crystal  space group  method  result
NaSnBr3  R-3  r2SCAN+rVV10  crystallographic density D_x 3.89 g cm⁻³; E_compound − E_competing phases 39 meV/atom; crystal binding energy relative to isolated atoms 2.99 eV per atom
Pb2CuPtLa  P4/nmm  r²SCAN  formation energy -0.50 eV per atom